Computed values

* NiPdAl2 [P21]: MACE-MPA-0 (machine-learned potential) energy of mixing from PdAl and NiAl in the P213 structure 31.23 meV/atom